Within DFT (PBEsol), Ba2SrZn (space group No. 99) is found to have a V/N of 42.6 A^3/atom.

Within DFT (PBEsol), Ba2Zn2SiPb (space group No. 187) is found to have a V/N of 28.9 A^3/atom.

Within MACE-MPA-0 (machine-learned potential), NaAlSnPbO6 (space group R3) is found to have a V/N of 12.3 A^3/atom.

Within PET-OMat-S+D3(BJ) (machine-learned potential), Si3GeTe4I4 (space group No. 1) (biaxially strained by -2.25% in the (010) plane) is found to have a V/N of 33.6 A^3/atom.